Calculated properties

With r2SCAN, we obtain for Pd5 V1 (P4/nmm) a calculated density of 11.03 g/cm³, a formation energy with respect to competing phases of 9 meV/atom, a cohesive energy Ec of 4.41 eV/atom and a DOS at the Fermi level of 0.72 per eV per atom. With r2SCAN, we obtain for In1 O6 Ru2 (P4_2/mnm) a K0 of 228 GPa.